DFT results

Calculations on non-crystalline Te₀.₃₆S₀.₂₇Sb₀.₂Ge₀.₁₇ with r2SCAN with HSE06's shift (remark: a learned potential made the glass; this method failed a lab check: Tauc gap, between like materials) yield a calculated Tauc gap energy E_T of 0.984 eV. Calculations on non-crystalline Si₀.₆₆Al₀.₂₄Ca₀.₁O₁.₇₈ with r2SCAN (remark: a learned potential made the glass) yield a zero-frequency dielectric constant of 5.51. With r2SCAN+rVV10, we obtain for non-crystalline Se₀.₅₉Ge₀.₄₁ (remark: a learned potential made the glass) a density (d) of 4.482 g/cm^3, a modulus of elasticity in tension of 21.2 GPa, a mean coordination number ⟨r⟩ of 2.79, an average bond length d_avg of 2.423 Å and an energy of formation from the elements of -0.171 eV atom⁻¹. With r2SCAN+rVV10, we obtain for non-crystalline hafnium magnesium oxynitride (Mg/(Hf+Mg) = 0.37, N/(N+O) = 0.5) (remark: a learned potential made the glass) a density (d) of 7.913 g/cm^3, a modulus of elasticity in tension of 147 GPa, a mean cation coordination number of 5.20, an average bond length d_avg of 2.107 Å and an energy of formation from the elements of -2.43 eV atom⁻¹.